Formula; Space group; System; Functional; Remark; Result
monoclinic HfO2; P21/c; Sc on Hf's site next to interstitial H, charge +1, spin 1/2, about C1 symmetry, nucleus: H with 1 O at 0.98 Å and 1 Sc at 2.27 Å, part of the defect, 2.67 Å from the atom with the most spin; r2SCAN on HSE06 geometries; -; "isotropic hyperfine constant a of the ¹H nucleus 0.18 MHz; ¹H dipolar hyperfine coupling T (A∥ = a_iso + 2T) 2.45 MHz; Voronoi spin population of the atom -0.001 electrons"
4H-SiC; -; pair made of interstitial H and a vanadium-for-Si substitution, 4H polytype, charge -2, spin 1, on the quasi-cubic site of Si, about Cs symmetry, nucleus: H with 1 V at 1.70 Å and 3 Si at 1.86 to 1.87 Å, part of the defect, 1.7 Å from the atom with the most spin; DD-PBE0 on HSE06 geometries; -; "isotropic hyperfine constant a of the ¹H nucleus -18.4 MHz; ¹H dipolar hyperfine coupling T (A∥ = a_iso + 2T) 13.6 MHz; Voronoi spin population of the atom 0.060 electrons"
h-BN; -; H–N defect pair (H_i–N_B), at the measured lattice, charge 0, spin 1/2, about Cs symmetry, nucleus: H with 1 N at 1.00 Å, part of the defect, 1.99 Å from the atom with the most spin; r2SCAN on HSE06 geometries; -; "isotropic hyperfine constant a of the ¹H nucleus 6.74 MHz; ¹H dipolar hyperfine coupling T (A∥ = a_iso + 2T) 6.42 MHz; Voronoi spin population of the atom 0.011 electrons"
α-Al2O3; R-3c; H–Hf defect pair (H_i–Hf_Al), charge -1, spin 1/2, about C1 symmetry, nucleus: H with 1 Al at 1.69 Å and 1 Hf at 1.76 Å, part of the defect, 1.76 Å from the atom with the most spin; DD-PBE0 on HSE06 geometries; -; "isotropic hyperfine constant a of the ¹H nucleus -21.4 MHz; ¹H dipolar hyperfine coupling T (A∥ = a_iso + 2T) 7.00 MHz; Voronoi spin population of the atom 0.067 electrons"
ZrSiO4; I41/amd; H–Al defect pair (H_i–Al_Si), charge +1, spin 1/2, about C1 symmetry, nucleus: H with 1 O at 0.98 Å and 1 Zr at 2.53 Å, part of the defect, 2.53 Å from the atom with the most spin; PBEsol on HSE06 geometries; -; "isotropic hyperfine constant a of the ¹H nucleus 0.87 MHz; ¹H dipolar hyperfine coupling T (A∥ = a_iso + 2T) 2.00 MHz; Voronoi spin population of the atom 0.001 electrons"
m-ZrO2; -; H–Y defect pair (H_i–Y_Zr), charge -1, spin 1/2, about C1 symmetry, nucleus: H with 1 O at 0.98 Å and 1 Zr at 2.35 Å, part of the defect, 2.35 Å from the atom with the most spin; HSE06; this charge is never the stable one; "isotropic hyperfine constant a of the ¹H nucleus 7.60 MHz; ¹H dipolar hyperfine coupling T (A∥ = a_iso + 2T) 2.45 MHz; Voronoi spin population of the atom 0.011 electrons; PAW-sphere s spin population of the atom 0.002 electrons"
ordered Hf0.5Zr0.5O2; Pc; H–Ti defect pair (H_i–Ti_Hf), polar orthorhombic phase, Hf and Zr in alternate (001) planes, charge -2, spin 1/2, about C1 symmetry, nucleus: H with 1 Zr at 1.96 Å, 1 Hf at 1.98 Å and 2 O at 2.13 to 2.15 Å, part of the defect, 2.59 Å from the atom with the most spin; PBEsol on HSE06 geometries; -; "isotropic hyperfine constant a of the ¹H nucleus -2.75 MHz; ¹H dipolar hyperfine coupling T (A∥ = a_iso + 2T) 4.75 MHz; Voronoi spin population of the atom 0.010 electrons"
α-quartz GeO2; P3121; Y on Ge's site next to interstitial H, charge +1, spin 1/2, about C1 symmetry, nucleus: H with 1 O at 0.99 Å, part of the defect, 2.55 Å from the atom with the most spin; HSE06; a lower, rearranged state exists; "isotropic hyperfine constant a of the ¹H nucleus 0.09 MHz; ¹H dipolar hyperfine coupling T (A∥ = a_iso + 2T) 4.14 MHz; Voronoi spin population of the atom -0.001 electrons"